With rev-vdW-DF2, we obtain for the band of the Mo-F stretch of F bonded to Mo (mixed with the bend of OH bonded to two Al; the higher in wavenumber of 2 such; one mode per cell) at the reacting site before the step O-H* + O-MoF5* → (O)2MoF4* + HF (earlier: MoF6 binds at O-H and loses F as HF) on hydroxylated alpha-Al₂O₃ (0001) carrying 15.3 × 10¹⁴ bridging OH/cm² (1.4 nm² cell) (remark: such values missed their lab check in r2SCAN+rVV10) a harmonic wavenumber of 652 cm-1.
Calculations on the band of the antisymmetric N-H stretch of weakly hydrogen-bonded NH2 bonded to Si (one mode per cell) at the reacting site after the step N-H* + SiMe2(NMe2)2 → N-SiMe(NMe2)2* + CH4 on β-Si3N4(0001) with 6.0 NH2 and 6.0 NH per nm² (1.5 nm² cell) with DFT-PBEsol (remark: such values missed their lab check in r2SCAN+rVV10; the product may have lower forms) yield a harmonic wavenumber of 3463 cm-1.
Calculations on the band of the symmetric Ge-H stretch of GeH3 bonded to Ge (one mode per cell) at the reacting site after the step GeH4(g) → GeH3* + H* (at the two atoms of one dimer (bare Si and bare Ge)) on otherwise H-passivated Si(001)-(2×1) surface (2.4 nm² cell) with rev-vdW-DF2 (remark: the product may have lower forms) yield a harmonic wavenumber of 2037 cm-1.
Calculations on the band of the wag of CH2 bonded to C and S (mixed with the rock of CH3 bonded to C; one mode per cell) at the reacting site after the step OH* + EtSH → SEt* + H2O on hydroxylated monoclinic HfO2(-111), with 2.3 terminal OH and 2.3 bridging OH per nm² (1.3 nm² cell) with r2SCAN+rVV10 (remark: such values missed their lab check in r2SCAN+rVV10; the product may have lower forms) yield a harmonic wavenumber of 1279 cm-1.